DFT results

* LiO2Pt (C2/m): DFT-r2SCAN computed energy band gap 0.50 eV
* AgLuS2 (I41md): DFT-HSE06 computed energy band gap 1.91 eV
* BeCd2O7Si2 (P-421m): an optimally tuned hybrid with spin-orbit coupling computed energy band gap 5.62 eV
* AlCuHg2Te4 (I-42m): DFT-HSE06 computed energy band gap 0.96 eV
* K2P6Sr (P6/mmm): DFT-HSE06 computed energy band gap 1.28 eV
* tellurium(IV) oxide (TeO2) (P-421m): DFT-HSE06 computed energy band gap 3.87 eV; vs expt.: TeO2 (P41212): optical gap = 3.5 eV
* F6LiNa2V (C2/m): r2SCAN+U computed energy band gap 1.71 eV
* Br4Na2Zn (Pnma): DFT-HSE06 computed energy band gap 5.13 eV